Computed values

compound  space group  case  theory  remark  result
trigonal Ag2As2EuK  P-3m1, no. 164  -  r²SCAN  doubtful  density of states N(E) averaged over approximately EF ± 0.2 eV 0.562 states/eV per atom; spin polarisation in the vicinity of the Fermi level 63.74 %
trigonal Ga4S2SeTe  P3m1, no. 156  (0001) biaxial strain, ε = -1%  PBE+D3(BJ)  -  strain-induced change in total energy 1.893 meV/atom; mean biaxial stress (tension positive) -1.154 GPa
hexagonal NbS4V  P-6m2, no. 187  (0001) biaxial strain, ε = -2.4%  HSEsol  -  calculated E_gap 0.00 eV
orthorhombic Se5Ta2  Cmmm, no. 65  -  PBE  -  cell volume per atom 28.8 Å3/atom